(001)-oriented polar orthorhombic Hf$_{0.5}$Zr$_{0.5}$O$_2$ (space group Pca2_1) between short-circuited (110)-oriented tungsten electrodes, 8 cation planes thick, ordered alloy, bcc W strained to fit the film, abrupt single-domain model, polarization counted from cubic fluorite, with Mo in place of all the outermost cations and 1 O added for each outermost cation at its top interface, polarized away from the top interface by r²SCAN+rVV10 (remark: not checked against measurements) -> out-of-plane polarization in the film's middle as a share of the bulk's 97 %
AuAl$_2$ (Fm-3m, No. 225), bound B–vacancy pair, with the vacancy on the Al site,, B coordinated by 7 Al and 1 Au, one Au displaced from its lattice site onto the Al sublattice by PBEsol on rescaled r²SCAN geometries (remark: not checked against measurements; the lowest interstitial has a host atom off its site, which may take a high barrier to reach) -> binding energy of interstitial B to the vacancy (positive if they attract, without zero-point energy) 2.23 eV, binding energy of interstitial B to the vacancy (positive if they attract, with zero-point energy from r2SCAN) 2.23 eV
F-covered Si(100)-p(2×1) with all dimers doubly occupied (one F per dimer Si), C atom (in C2H4; bonded to 2 H and C, and to Si of the surface; one of 2 alike) of reacted C2H4 (inserted into a surface Si-Si bond), surface coverage 0.85 nm⁻² by r²SCAN on r²SCAN+rVV10 geometries (remark: other products may be lower) -> Bader charge of C (ground state) -0.72 e, Bader charge of C (with the core hole, counting its charge) -1.38 e, adsorbate's gain of Bader electrons with the core hole (which overstates the charge transfer) 0.37
β-Si$_3$N$_4$(0001) with surface group densities of 6.0 nm⁻² for NH$_2$ and 6.0 nm⁻² for NH, etch step (*N)2(*NH)Hf(NH2) + HF(g) → (*N)2(*NH)HfF + NH3(g) (HF replacing NH2; Hf in place of the reacting Si atom; the site also has a dative bond to *NH), 1.50 nm² slab model by r²SCAN+rVV10 -> change in the cell's outward dipole (after the step, with any gaseous product gone, from the surface before the step) -0.22 e Å
V_Si near the Si$_2$N$_2$O/Si(001) interface, 9.0 Å from interface 2 into the Si, bonded to 4 Si atoms by HSE (remark: one site in one model) -> net spin moment (charge state +2) 0.00 μB, shortest distance across the vacancy, Si-Si (charge state +2) 3.64 Å
GaN (P63mc), interstitial Ni at the perfect basal screw dislocation, Burgers vector 1/3⟨11-20⟩, line along ⟨11-20⟩, core structure: shuffle set, in the middle of a six-membered ring, one defect per 12.7 Å of line by HSE06 on r²SCAN geometries (remark: the same calculation in r2SCAN missed its lab check in Si) -> binding energy to the dislocation (positive if they attract, Fermi level 0.16 eV above the valence band) 1.81 eV, binding energy to the dislocation (positive if they attract, Fermi level 2.98 eV above the valence band) 2.47 eV
Hf$_{0.5}$Zr$_{0.5}$O$_2$:Si (polar orthorhombic, Pca2_1) with Si on 3.12% of cation sites and 3.12% of O sites vacant, the vacancies uncompensated, cell relaxed to zero stress, single Zr$_{16}$Hf$_{15}$SiO$_{62}$ SQS, all units switched together via the tetragonal structure by r²SCAN+rVV10 -> mean travel of the anions relative to the cations 0.522 Å, effective charge of an anion over its travel -2.12 e
a free-standing (110) film of 8 cation layers cut from cubic (fluorite, Fm-3m) CeO2, with 2 HCl taken up on each face per 42 Å² cell by r²SCAN+rVV10 (remark: not checked against measurements; sensitive to the arrangement of H) -> change from the bulk in the spacing between cation layers 7 and 8 (counted from the face with the higher vacuum level) -3.4 %
PtCoO$_2$ (R-3m, No. 166), delafossite structure, uniaxial tension along [10-10], all other stress components relaxed by r²SCAN -> stiffness of the softest long-wavelength acoustic wave (at 17.5% tensile strain) 35.4 GPa
grain-boundary diffusion of Pt along the (11-21)[1-100] symmetric tilt boundary of hcp Ru by r²SCAN (remark: this method missed its lab check) -> migration barrier of the pair of substitutional Pt and a vacancy on Ru sites (along [1-100]) 1.55 eV, migration barrier of the pair of substitutional Pt and a vacancy on Ru sites (along [11-2-6]) 1.55 eV
bilayer ZnBr$_2$ of CdI$_2$ type with parallel layers in AbC/BcA stacking, atomic planes listed from the bottom, A/B/C for anions and a/b/c for cations by rev-vdW-DF2 with spin-orbit coupling (remark: not checked against measurements) -> calculated band gap 3.03 eV
nitrogen dangling bond with three Ga neighbours plus an added F atom, near the interface of Si$_3$N$_4$ grown on the polar faces of GaN, in the GaN, 1.1 Å away from interface 2 with Si$_3$N$_4$, nitrogen face (000-1) by HSE (remark: one site in one model; the passivant doesn't stay bonded at the defect; the defect moves or rebonds away from this site; its depth differs with its charge) -> net spin moment (charge state -1) 1 μB, length of the F atom's shortest bond, to Si (charge state -1) 1.675 Å, intrinsic atomic orbital (IAO) charge of the F atom (charge state -1) -0.57 e, largest Hirshfeld spin of one atom, on N (charge state -1) 0.76 μB
single O atom inserted into amorphous Ti$_{35}$Al$_{15}$N$_{50}$, in one cell, at the most stable site, with nearby atoms Al 1.76, Ti 1.93, Al 2.00 Å away, without zero-point energy by PBEsol on rescaled r²SCAN geometries (remark: not checked against measurements; a most stable site has a host atom moved to another place, and a lower one may have been missed; a learned potential made the glass) -> solution energy at the most stable site (per atom, from triplet O2 gas) -5.15 eV
non-crystalline In–Ga–Zn oxide with [In]:[Ga]:[Zn] = 2:3:1, O atom (bonded to 2 In and 1 Ga; 3.04 Å from the defect) at an O vacancy holding two H (charge +2; as one H on metal and a hydroxyl; the missing O was bonded to 1 In and 2 Ga; nearest metals Ga at 1.9 Å, In at 1.9 Å, Ga at 3.1 Å, Ga at 3.2 Å and Ga at 3.6 Å) by LAK on r²SCAN geometries (remark: such values missed their lab check; a learned potential made the glass; includes a lasting rearrangement of the glass) -> quadrupole coupling C_Q of ¹⁷O 4.22 MHz
a-InZnO (In:Zn = 5:1), O atom (bonded to 3 In and 1 Zn; 2.56 Å from the defect) at an O vacancy holding one H (charge -1; as H on metal; the missing O was bonded to 3 In; nearest metals In at 1.9 Å, In at 2.0 Å, In at 3.4 Å, In at 3.5 Å and Zn at 3.5 Å) by r²SCAN (remark: not checked against measurements; a learned potential made the glass; it may ionize in a larger cell; metals trap two of the electrons, and in HSE06 such forms are almost never as stable as charge +1; without the cell's charged background, about 0.2 eV higher per unit of positive charge; with the core hole its sign may differ) -> initial-state O 1s binding-energy shift (relative to its element's mean in the defect-free film) 0.08 eV, initial-state O 1s binding-energy shift (relative to the same atom without the defect) -0.13 eV
reaction Hf(cyclo[CCHCHCHCH])CpCl2* → HfCpCl2* + cyclo[CCHCHCHCH]* on Si-terminated HfSi(210) (axes b < c < a) by harmonic transition-state theory on optB88-vdW//rev-vdW-DF2 (remark: the same calculation in rev-vdW-DF2 missed its lab check on barriers; an adsorbate's ring lies on the surface, and has nearly left its metal; no saddle was found on the path) -> log10 of the forward rate constant in s⁻¹ (200 °C) 7.9, log10 of the forward rate constant in s⁻¹ (300 °C) 9.0, log10 of the forward rate constant in s⁻¹ (400 °C) 9.7
bare CoSi2(111), ending in a Si-Co-Si trilayer, ordered monolayer of the amine C8H19N (R-NH2 → RNH2*, R = octyl) by optB88-vdW on rev-vdW-DF2 geometries (remark: not checked against measurements; a small difference, which magnifies errors; at one density or more, not every molecule is bonded to the surface) -> reaction energy per added molecule (on going from 3.28 to 4.10 per nm², negative if favourable) -1.4 eV, reaction energy per added molecule (on going from 4.10 to 5.47 per nm², negative if favourable) 0.1 eV
GaAs(110) with one OH on each top Ga and one H on each top As, with adsorbed ZrCl$_4$, associative (non-dissociative) adsorption at 0.74 nm⁻² by rev-vdW-DF2//r²SCAN+rVV10 (remark: not checked against measurements; the surface is metastable, as it has a lower form; at best metastable, as a reacted form is lower in r2SCAN+rVV10) -> adsorption energy (negative if bound) -1.45 eV
gas-phase oxidative addition Ir(MeCp) + H2S → IrH(MeCp)(SH) by ωB97M-V//ωB97X-D3(BJ) (remark: this method missed its lab check on transition metals' reaction enthalpies; strong spin-orbit coupling is left out) -> reaction enthalpy at 298 K -357.8 kJ/mol, Gibbs energy of reaction at 100 °C and 1 bar -293.0 kJ/mol, Gibbs energy of reaction at 200 °C and 1 bar -275.4 kJ/mol, Gibbs energy of reaction at 300 °C and 1 bar -257.9 kJ/mol, Gibbs energy of reaction at 400 °C and 1 bar -240.5 kJ/mol
Hf$_{0.5}$Zr$_{0.5}$O$_2$:(Sr,W) in the polar Pca2₁ phase, on 6.25% and 6.25% of cation sites respectively, cell relaxed to zero stress, single Hf$_{14}$Zr$_{14}$Sr$_2$W$_2$O$_{64}$ SQS, all units switched together through Pbcm, oxygen penetrating the cation planes by r²SCAN+rVV10 (remark: this method missed its lab check; real films switch at far lower fields) -> intrinsic coercive field from the path's steepest slope (forward) 16.1 MV/cm, intrinsic coercive field from the path's steepest slope (backward) 15.3 MV/cm
α-Al$_2$O$_3$, vanadium substitutional on Al, ground-state configuration in each charge state by r²SCAN (remark: the supercell may bias an open shell's anisotropy; not checked against measurements) -> slope of the formation energy with tensile biaxial strain in the (001) plane (charge +1, Fermi level at the valence band top) 5 meV/%, slope of the formation energy with tensile strain under uniaxial stress along [100] (charge +1, Fermi level at the valence band top, minimum over orientations) -13 meV/%, slope of the formation energy with tensile strain under uniaxial stress along [100] (charge +1, Fermi level at the valence band top, maximum over orientations) 21 meV/%
(0001) face of 4H-SiC with each surface silicon capped by a single OH group, band of the Si-O stretch of OH bonded to Mo and Si (2 modes per cell) at the reacting site after the step O-H* + MoO2Cl2 → O-MoO2Cl* + HCl, A$_{cell}$ = 1.0 nm² by rev-vdW-DF2 (remark: not checked against measurements; an idealized termination; the product may have lower forms) -> infrared intensity (per cell, field normal to the surface) 18 km/mol
monoclinic ZrO$_2$, Fe$_{\mathrm{Zr}}$, charge state -1, 5 unpaired electrons by HSE -> on-site force constant of Fe (softest direction) 10.3 eV/Å², on-site force constant of Fe (intermediate direction) 11.8 eV/Å², on-site force constant of Fe (stiffest direction) 13.1 eV/Å²
amorphous In-Ga oxide (In:Ga = 1:2), O atom (bonded to 1 In and 2 Ga; 2.84 Å from the defect) at an O vacancy with one H 2.7 Å away (charge -1; as H on metal; the missing O was bonded to 1 In and 2 Ga; the metals nearest to the vacant site are Ga at 0.8 Å, In at 2.3 Å, Ga at 2.8 Å, Ga at 3.2 Å and Ga at 3.5 Å) by LAK on r²SCAN geometries (remark: such values missed their lab check; a learned potential made the glass; metals trap two of the electrons, and in HSE06 such forms are almost never as stable as charge +1) -> quadrupole coupling C_Q of ¹⁷O 4.76 MHz